First-principles data

The (111) surface of Ni6In2N (Fm-3m) (8.7 Å film) was studied in r²SCAN+rVV10, where its work function Φ equals 4.9 eV. Ag$_3$Rb$_2$KO$_6$ (P2/m) was studied in DFT (r2SCAN), where its average volume per atom equals 17 Å3/atom. Within WC, HgCdBeTe$_3$ (Cm) is found to have a calculated band gap of 0.6 eV. BiTeO$_4$ (Cc) was studied in DFT (LDA), where its calculated maximum gap around the Fermi energy equals 2.487 eV and its calculated HOMO-LUMO gap equals 2.487 eV. V$_3$TiC$_2$Ge$_2$ (P3m1) was studied in r²SCAN-L, where its density of states within about 0.4 eV of the Fermi energy equals 0.611 states/eV per atom. Sb2As2Te3 (Pm) was studied in r²SCAN+D3(BJ) (remark: doubtful: it includes the strain energy of another functional's geometry), where its formation energy equals 0.0 eV atom⁻¹. Within hybrid DFT (HSE06), Sr$_8$S$_2$TeSe$_5$ (Immm) is found to have a formation energy of -2.2 eV atom⁻¹. A 2D form of Ta$_2$NiSe$_6$ (C2/m) (1L nanosheet) was studied in BEEF-vdW (remark: doubtful: it includes the strain energy of another functional's geometry), where its formation energy equals -0.6 eV atom⁻¹. Within DFT (r2SCAN), a neutral Al-on-Ni antisite (Al$_{Ni}$) in Al$_3$Cu$_2$NiHf$_2$Sc (Amm2) (supercell size: 36 atoms) is found to have an average outward displacement of the defect's nearest neighbors of 0.106 Å and a max. displacement of host atoms of 0.164 Å. A Rh dopant on a Ni site (Rh$_{Ni}$) in Al$_{10}$NiMo (R$\bar{3}$) (sublattice concentration 1/4) was studied in PET-OMat-S (machine-learned potential), where its ΔE$_{sub}$ equals -1.3 eV. Pd$_2$Mo (110) (Cmcm) (film 8.3 angstroms in thickness) was studied in DFT (LDA), where its density of states within about 0.2 eV of the Fermi energy equals 1.094 states/eV per atom. Within DFT (r2SCAN), Cr$_4$Lu$_3$LaC$_2$Si$_4$ (Amm2) is found to have a formation energy of -0.4 eV atom⁻¹. Within OFR2, a neutral Ge-on-V antisite (13-fold site) in V6Ge2P (P31m) (27-atom cell) is found to have a density of states within about 0.4 eV of the Fermi energy of 0.828 states/eV per atom. Within SOGGA, a neutral Si interstitial in WTi2SiC4 (Pm) (32-atom cell, from the pure elements) (remark: doubtful: it includes the strain energy of another functional's geometry) is found to have an E$_f$ of 0.0 eV. Within hybrid DFT (HSE06), a Br dopant on a Te site (Br$_{Te}$) in PbTe$_2$ (I4/mcm) (sublattice concentration 1/16) is found to have a density of states within about 0.4 eV of the Fermi energy of 0.158 states/eV per atom. A neutral Ga-on-Se antisite (next to 2 Ga and 2 In) in In3Ga3Se8 (R-3m) (28-atom cell) was studied in hybrid DFT (HSE06), where its density of states within about 0.4 eV of the Fermi energy equals 0.132 states/eV per atom. Within HSE12s, ScSmSi (I4/mmm) is found to have a density of states within about 0.2 eV of the Fermi energy of 0.179 states/eV per atom, a DOS spin polarization near E$_F$ of 32.27 % and a maximum site-projected spin moment of 5.906 μ_B. A Ni dopant on a Zn site (Ni$_{Zn}$) in InZnHf$_4$N$_2$ (P$\bar{6}$m2) (sublattice concentration 1/4) was studied in hybrid DFT (HSE06), where its density of states within about 0.4 eV of the Fermi energy equals 0.248 states/eV per atom. Within r²SCAN+SOC, BiCdKCl$_6$ (11$\bar{2}$0) (P312) (film 10.4 angstroms in thickness) (remark: doubtful: it includes the strain energy of another functional's geometry) is found to have an E$_{surf}$ of 0.2 J m-2. Within hybrid DFT (HSE06), Cu$_4$Ni$_4$Pd (001) (I4/mmm) (film 5.3 angstroms in thickness) is found to have a density of states within about 0.2 eV of the Fermi energy of 0.228 states/eV per atom, a DOS spin polarization near E$_F$ of 0.29 % and a maximum site-projected spin moment of 0.985 μ_B. An As dopant on a Zn site (As$_{Zn}$) (site 2 of 3) in Zn$_2$SiO$_4$-V (Imma) (sublattice concentration 1/8) was studied in DFT (PBEsol), where its ΔE$_{sub}$ equals 3.6 eV. NiRh$_3$Ru$_4$ (P$\bar{6}$m2) was studied in r²SCAN+rVV10, where its density of states within about 0.2 eV of the Fermi energy equals 1.128 states/eV per atom. AgPd$_4$ (10$\bar{1}$1) (R$\bar{3}$m) (film 7.1 angstroms in thickness) was studied in r²SCAN+SOC, where its density of states within about 0.2 eV of the Fermi energy equals 1.642 states/eV per atom. An As dopant on an O site (As$_{O}$) in LiNbO3-type TiZnO$_3$ (R3c) (sublattice concentration 1/24) was studied in DFT (PBEsol), where its net μ$_{spin}$ per cell equals 1 μ_B and its maximum site-projected spin moment equals 0.292 μ_B.